Computed values

BiSb5Se6Te3, sheet by PBE+D3 (remark: doubtful: it includes the strain energy of another functional's geometry) → E_mix (reference: Bi2Se2Te and Sb2Se2Te sheets of the same type) -0.644 meV/atom
BiSbSe2Te, sheet by DFT (PBE) → E_mix (reference: Bi2Se2Te and Sb2Se2Te sheets of the same type) 0.958 meV/atom
Bi3SbSe4Te2, nanosheet by WC (remark: doubtful: it includes the strain energy of another functional's geometry) → E_mix (reference: Bi2Se2Te and Sb2Se2Te sheets of the same type) 0.916 meV/atom